Calculated properties

K2NiF4-type Ba2SnO4; DSH; calculated band gap: 5.6 eV
TlFeSe2 (space group C2/m); TPSS (remark: not the ground state; doubtful); calculated band gap: 0.0 eV [lab value: band gap 0.68 eV (electrical conductivity vs temperature)]
Ir3RuO8 (space group Immm), +3% uniaxial strain along [100], other dimensions held; PBEsol+DMFT; calculated band gap: 0.0 eV
C22H12N2O2S (space group P-1), at 2 GPa; LDA; calculated band gap: 0.7 eV
N5 Y4 Zr1 (space group I4/m, No. 87); r2SCAN; calculated band gap: 0.0 eV
Hf4 In1 Sn1 (space group Cmmm, No. 65); r2SCAN+rVV10; calculated band gap: 0.0 eV
B2 TiRu, uniaxial strain ε = -0.5% along [111]; SCAN+rVV10; calculated band gap: 0.0 eV [lab value: unstrained TiRu (B2, Pm-3m): band gap 0 eV (a metal, no gap)]
Ba1 Bi2 Pb1 (space group Cmcm, No. 63); v2-sregTM; calculated band gap: 0.0 eV